{"formula": "Al2CoCuRh2Ti2", "sg": "#115", "xc": "HSE06", "net magnetization [μ_B/atom]": 0.1}
{"formula": "CuSbTe2", "sg": "#65", "xc": "AM05", "calculated band gap [eV]": 0.0}
{"formula": "MoW6Al", "sg": "P4/mmm", "xc": "LDA", "D(E) averaged from about 0.2 eV below to about 0.2 eV above E_F [states/eV per atom]": 0.610}
{"formula": "CCl2Lu2", "sg": "#166", "xc": "PBEsol+D3(BJ)", "calculated smallest direct gap [eV]": 0.927}